DFT results

* Nb$_2$CrMn (space group No. 225), neutral Nb on the Cr site, supercell size: 32 atoms: PBEsol DOS within ~0.4 eV of E$_F$ 0.778 states/eV per atom
* VB$_3$ (space group No. 12): PET-OMat-S (machine-learned potential) lowest ω$_{opt}$(Γ) (< 0 if imaginary) 316.0 1/cm
* NiGaO$_3$(110) slab (space group No. 148), 8.0 Å thin film: HSE03 largest local spin magnetic moment μ$_{spin}$ 0.982 μ_B
* Ta$_2$Fe$_3$Ga(10$\bar{1}$0) slab (space group No. 194), 12.5 Å thin film: r2SCAN DOS within ~0.2 eV of E$_F$ 0.786 states/eV per atom, spin polarisation of the electronic states near the Fermi level 33.58 %, largest local spin magnetic moment μ$_{spin}$ 2.999 μ_B
* Ta3Cr (space group P4/mmm): r2SCAN V/N 16 Å3/atom
* Ga$_8$As$_3$Sb$_5$ (space group No. 38), neutral Ga-site vacancy (site 2 of 6), supercell size: 32 atoms: HSE06 calculated largest spacing between adjacent energy levels near the Fermi level 0.445 eV, calculated E$_{LUMO}$ − E$_{HOMO}$ 0.000 eV
* Ti2Ru (space group Cmcm), (010) surface, 6.6 Å film: r²SCAN+D3(BJ)-ATM calculated E$_g$ 0.0 eV
* TaNb14Mo (space group P4/mmm), neutral N interstitial, 32-atom cell, from the pure elements: SevenNet-0 (machine-learned potential) E$_{form}$ -1.8 eV
* KAg$_2$ (space group No. 194): r2SCAN DOS within ~0.4 eV of E$_F$ 0.291 states/eV per atom
* Zr$_3$NiCu$_2$Al$_3$ (space group No. 189): PBEsol bulk modulus B$_0$ 138 GPa
* BaCuBiAs(100) slab (space group No. 129), 6.5 Å thin film: LDA (remark: doubtful) DOS within ~0.2 eV of E$_F$ 0.841 states/eV per atom
* InBi(010) slab (space group No. 59), 11.3 Å thin film: vdW-DF-cx (remark: doubtful) DOS within ~0.2 eV of E$_F$ 0.576 states/eV per atom